Within transition-state theory on r2SCAN+rVV10, one CO2 molecule in amorphous GeSe2 (at one cell's bottleneck, centred 2.42 Å from the nearest atom of the undisturbed glass, closest contact O to Se 2.83 Å) (remark: not checked against measurements; a learned potential made the glass; may hold only below about 10^5 Pa; uncertain by an order of magnitude or more; a real film may be far more permeable) is found to have a log10 permeability coefficient (mol m⁻¹ s⁻¹ Pa⁻¹) for that cell at 25 °C, dilute gas of -28.1.
One H2 molecule in non-crystalline GeO₂ was studied in transition-state theory on PBE0-D3(BJ) on r2SCAN+rVV10 geometries (remark: not checked against measurements; a learned potential made the glass; uncertain by an order of magnitude or more; a real film may be far more permeable; in some cells one of the path's saddles is unconfirmed, so the barrier may be too low, or the top is approximate, as no saddle converged), where its log10 of the permeation coefficient in mol/(m·s·Pa) (low-pressure limit, 25 °C, median of 5 cells) equals -18.1, its log10 of the permeation coefficient in mol/(m·s·Pa) (low-pressure limit, 200 °C, median of 5 cells) equals -16.3 and its log10 of the permeation coefficient in mol/(m·s·Pa) (low-pressure limit, 400 °C, median of 5 cells) equals -15.3.